DFT results

r²SCAN predicts that CdLiRbO2 (C2/m, #12) has a DOS effective mass of electrons mde of 0.38 mₑ, an electron effective mass in the lightest direction of 0.32 mₑ, a m*e along the heaviest axis of 0.52 mₑ, an energy separation to the next conduction band at the CBM of 2.20 eV, a DOS effective mass md* for holes of 3.51 mₑ and a hole effective mass in the lightest direction of 1.11 mₑ.

r²SCAN+rVV10 gives CuHfTaS5 (P21/m) a DOS effective mass of electrons mde of 1.23 mₑ, an electron effective mass in the lightest direction of 0.21 mₑ, an energy separation to the next conduction band at the CBM of 0.10 eV, a DOS effective mass md* for holes of 2.03 mₑ, a hole effective mass in the lightest direction of 0.50 mₑ and a hole effective mass in the heaviest direction of 45.12 mₑ.

r²SCAN+rVV10 predicts that InGaS3 (R3m) has a DOS effective mass of electrons mde of 0.21 mₑ, an electron effective mass in the lightest direction of 0.19 mₑ, a m*e along the heaviest axis of 0.31 mₑ, an energy separation to the next conduction band at the CBM of 2.14 eV, a DOS effective mass md* for holes of 8.19 mₑ and a hole effective mass in the lightest direction of 1.29 mₑ.

r²SCAN+rVV10 gives Ga2InSe2S (Cm, #8) a DOS effective mass of electrons mde of 0.16 mₑ, an electron effective mass in the lightest direction of 0.15 mₑ, a m*e along the heaviest axis of 0.17 mₑ, an energy separation to the next conduction band at the CBM of 0.76 eV, a DOS effective mass md* for holes of 0.87 mₑ and a hole effective mass in the lightest direction of 0.16 mₑ.

r²SCAN+rVV10 gives Zn7Se5Br4 (I-4m2, #119) a DOS effective mass of electrons mde of 0.21 mₑ, an electron effective mass in the lightest direction of 0.18 mₑ, a m*e along the heaviest axis of 0.35 mₑ, an energy separation to the next conduction band at the CBM of 0.90 eV, a DOS effective mass md* for holes of 2.32 mₑ and a hole effective mass in the lightest direction of 0.58 mₑ.

r²SCAN predicts that wolframite-type TaGaO4 (P2/c, #13) has a DOS effective mass of electrons mde of 1.67 mₑ, an electron effective mass in the lightest direction of 0.63 mₑ, a m*e along the heaviest axis of 1.68 mₑ, an energy separation to the next conduction band at the CBM of 0.38 eV, a DOS effective mass md* for holes of 7.37 mₑ and a hole effective mass in the lightest direction of 1.85 mₑ.

r²SCAN+rVV10 predicts that Ga3AsTe2Br2 (P3m1, #156) has a DOS effective mass of electrons mde of 0.29 mₑ, an electron effective mass in the lightest direction of 0.12 mₑ, an energy separation to the next conduction band at the CBM of 0.28 eV, a DOS effective mass md* for holes of 1.46 mₑ, a hole effective mass in the lightest direction of 0.67 mₑ and an energy separation between the highest and second-highest valence bands at the VBM k-point of 0.00 eV.

r²SCAN predicts that Ga2MgGe2O8 (P-3, #147) has a DOS effective mass of electrons mde of 0.35 mₑ, an electron effective mass in the lightest direction of 0.35 mₑ, a m*e along the heaviest axis of 0.38 mₑ, an energy separation to the next conduction band at the CBM of 2.59 eV, a DOS effective mass md* for holes of 12.06 mₑ and a hole effective mass in the lightest direction of 5.58 mₑ.

r²SCAN+rVV10 predicts that PdAgRb2I5 (P4/mmm, #123) has a DOS effective mass of electrons mde of 0.22 mₑ, an electron effective mass in the lightest direction of 0.22 mₑ, a m*e along the heaviest axis of 0.24 mₑ, an energy separation to the next conduction band at the CBM of 4.30 eV, a DOS effective mass md* for holes of 0.66 mₑ and a hole effective mass in the lightest direction of 0.26 mₑ.

r²SCAN+rVV10 gives Zn2TeI2 (I-4m2, #119) a DOS effective mass of electrons mde of 0.22 mₑ, an electron effective mass in the lightest direction of 0.21 mₑ, a m*e along the heaviest axis of 0.24 mₑ, an energy separation to the next conduction band at the CBM of 1.11 eV, a DOS effective mass md* for holes of 2.19 mₑ and a hole effective mass in the lightest direction of 0.66 mₑ.

r²SCAN gives Zn2S2O4 (I-42d, #122) a DOS effective mass of electrons mde of 0.38 mₑ, an electron effective mass in the lightest direction of 0.34 mₑ, a m*e along the heaviest axis of 0.42 mₑ, an energy separation to the next conduction band at the CBM of 2.32 eV, a DOS effective mass md* for holes of 10.31 mₑ and a hole effective mass in the lightest direction of 3.37 mₑ.

r²SCAN+rVV10 predicts that NbOBr2 (C2, #5) has a DOS effective mass of electrons mde of 1.708 mₑ, an electron effective mass in the lightest direction of 0.478 mₑ, a m*e along the heaviest axis of 11.424 mₑ, an energy separation to the next conduction band at the CBM of 0.62 eV, a DOS effective mass md* for holes of 14.472 mₑ and a hole effective mass in the lightest direction of 4.925 mₑ.

r²SCAN+rVV10 predicts that Cs3Mn2GeCl9 (P63/mmc) has a DOS effective mass of electrons mde of 3.17 mₑ, an electron effective mass in the lightest direction of 3.01 mₑ, a m*e along the heaviest axis of 5.35 mₑ, an energy separation to the next conduction band at the CBM of 0.05 eV, a DOS effective mass md* for holes of 2.77 mₑ and a hole effective mass in the lightest direction of 1.36 mₑ.

r²SCAN predicts that In3LuSr2O8 (Pmn2_1, #31) has a DOS effective mass of electrons mde of 0.32 mₑ, an electron effective mass in the lightest direction of 0.31 mₑ, a m*e along the heaviest axis of 0.36 mₑ, an energy separation to the next conduction band at the CBM of 1.55 eV, a DOS effective mass md* for holes of 9.75 mₑ and a hole effective mass in the lightest direction of 3.37 mₑ.

r²SCAN gives AgFeSe2 (Pmc21) a DOS effective mass of electrons mde of 6.57 mₑ, an electron effective mass in the lightest direction of 1.47 mₑ, a m*e along the heaviest axis of 16.45 mₑ, an energy separation to the next conduction band at the CBM of 0.00 eV, a DOS effective mass md* for holes of 1.06 mₑ and a hole effective mass in the lightest direction of 0.63 mₑ.

r²SCAN+rVV10 gives Nb3TeI7 (P3m1, #156) a DOS effective mass of electrons mde of 1.19 mₑ, an electron effective mass in the lightest direction of 0.69 mₑ, a m*e along the heaviest axis of 2.07 mₑ, an energy separation to the next conduction band at the CBM of 0.93 eV, a DOS effective mass md* for holes of 7.28 mₑ and a hole effective mass in the lightest direction of 3.48 mₑ.

r²SCAN+rVV10 predicts that InOBr (Pmmn, #59) has a DOS effective mass of electrons mde of 0.284 mₑ, an electron effective mass in the lightest direction of 0.249 mₑ, a m*e along the heaviest axis of 0.315 mₑ, an energy separation to the next conduction band at the CBM of 2.63 eV, a DOS effective mass md* for holes of 5.109 mₑ and a hole effective mass in the lightest direction of 0.577 mₑ.

r²SCAN gives ordered BiSI0.5Br0.5 (Pmc2_1, #26) a DOS effective mass of electrons mde of 1.28 mₑ, a lightest-direction me* (r2SCAN) of 0.27 mₑ, a m*e along the heaviest axis of 1.33 mₑ, an energy separation to the next conduction band at the CBM of 0.18 eV, a DOS effective mass md* for holes of 3.43 mₑ and a hole effective mass in the lightest direction of 1.13 mₑ.

r²SCAN+rVV10 gives Sn2HfS6 (P-31m, #162) a DOS effective mass of electrons mde of 2.71 mₑ, an electron effective mass in the lightest direction of 0.36 mₑ, a m*e along the heaviest axis of 2.96 mₑ, an energy separation to the next conduction band at the CBM of 1.73 eV, a DOS effective mass md* for holes of 2.16 mₑ and a hole effective mass in the lightest direction of 0.36 mₑ.

r²SCAN+rVV10 gives Sn3Te2Br2 (R-3m, #166) a DOS effective mass of electrons mde of 0.33 mₑ, an electron effective mass in the lightest direction of 0.18 mₑ, a m*e along the heaviest axis of 1.99 mₑ, an energy separation to the next conduction band at the CBM of 0.46 eV, a DOS effective mass md* for holes of 0.45 mₑ and a hole effective mass in the lightest direction of 0.32 mₑ.

r²SCAN+rVV10 predicts that InHg2Se3I (C2/m, #12) has a DOS effective mass of electrons mde of 0.13 mₑ, an electron effective mass in the lightest direction of 0.12 mₑ, a m*e along the heaviest axis of 0.15 mₑ, an energy separation to the next conduction band at the CBM of 1.31 eV, a DOS effective mass md* for holes of 2.78 mₑ and a hole effective mass in the lightest direction of 0.68 mₑ.

r²SCAN predicts that HgCuSi3As5 (P1, #1) has a DOS effective mass of electrons mde of 0.18 mₑ, an electron effective mass in the lightest direction of 0.10 mₑ, a m*e along the heaviest axis of 0.35 mₑ, an energy separation to the next conduction band at the CBM of 1.45 eV, a DOS effective mass md* for holes of 0.52 mₑ and a hole effective mass in the lightest direction of 0.13 mₑ.

r²SCAN predicts that LiGa2SbO6 (R3) has a DOS effective mass of electrons mde of 0.33 mₑ, an electron effective mass in the lightest direction of 0.33 mₑ, a m*e along the heaviest axis of 0.33 mₑ, an energy separation to the next conduction band at the CBM of 4.04 eV, a DOS effective mass md* for holes of 9.02 mₑ and a hole effective mass in the lightest direction of 2.54 mₑ.

r²SCAN+rVV10 gives Si3As2PCl3 (P31m, #157) a DOS effective mass of electrons mde of 1.79 mₑ, an electron effective mass in the lightest direction of 0.23 mₑ, a m*e along the heaviest axis of 1.65 mₑ, an energy separation to the next conduction band at the CBM of 1.01 eV, a DOS effective mass md* for holes of 1.80 mₑ and a hole effective mass in the lightest direction of 0.42 mₑ.